First-principles data

Calculations on AlMe2Cl adsorbed on the bare Al(111) surface (molecular adsorption, coverage 0.91 nm⁻²) with r²SCAN+rVV10 (remark: this method missed its lab check; counts from the monomer, though the vapour can be largely dimers) yield an E_slab+ads − E_slab − E_ads,free of -0.91 eV.
Calculations on the gas-phase reaction Mo(acac)3 → Mo(acac)2 + acac (acac: acetylacetonato) with r²SCAN-D4//PBE0-D3(BJ) (remark: not checked against measurements) yield a bond dissociation enthalpy at 298 K of 404.0 kJ/mol.